Calculated properties

[r2SCAN] cubic Y2O3 [Ia-3], interstitial Co: d_min(Co–O), q = +4 = 1.95 angstrom, d_min(Co–O), q = +3 = 2.01 angstrom, d_min(Co–O), q = +2 = 1.92 angstrom, d_min(Co–O), q = +1 = 2.23 angstrom, d_min(Co–O), q = -1 = 1.84 angstrom, d_min(Co–O), q = -2 = 1.84 angstrom